PrSbO4 in P21/c, at 600 K
functional: r²SCAN
lattice thermal conductivity within one 100 nm grain (a): 1.3 W/(m K)
lattice thermal conductivity within one 100 nm grain (b): 1.9 W/(m K)
lattice thermal conductivity within one 100 nm grain (c): 2.2 W/(m K)

Sr4BiO6 in R-3c
functional: r²SCAN
rms displacement along one axis at 298 K (Sr): 0.093 Å
rms displacement along one axis at 298 K (Bi): 0.071 Å
rms displacement along one axis at 298 K (O): 0.115 Å